[PBEsol+D3(BJ)] Zn (space group #166) (remark: doubtful): mean Fermi velocity = 13.00 10⁵ m/s
[PBEsol] FeCoPtNi (space group #47) (remark: doubtful): mean Fermi velocity = 3.413 10⁵ m/s
[PBEsol] ZrTiN2 (space group P-6m2), -0.75% biaxial strain in the (0001) plane (remark: doubtful): mean Fermi velocity = 4.343 10⁵ m/s
[LAK] GaAlNSb (space group #156) (remark: doubtful): mean Fermi velocity = 8.636 10⁵ m/s
[r2SCAN] hexagonal NiS (remark: doubtful): mean Fermi velocity = 3.423 10⁵ m/s
[LDA (VWN)] L12 CuNi3, pressurized to 6 GPa: mean Fermi velocity = 2.461 10⁵ m/s, largest spin moment on one atom = 0.419 μB
[PW91] YC2 (space group P6/mmm), on the lattice of YB2 (remark: doubtful): mean Fermi velocity = 6.648 10⁵ m/s
[r2SCAN] NbRuMo2 (space group #225) (remark: doubtful): mean Fermi velocity = 3.349 10⁵ m/s
[LDA] simple cubic Sb, pressurized to 4 GPa: mean Fermi velocity = 16.59 10⁵ m/s
[LDA] PbSnAs2 (space group #187): mean Fermi velocity = 7.017 10⁵ m/s
[PBE] SiCu3 (space group Pm-3m), on the lattice of PtCu3 (remark: doubtful): mean Fermi velocity = 9.378 10⁵ m/s
[LDA] Si (space group #194) (remark: doubtful): mean Fermi velocity = 14.58 10⁵ m/s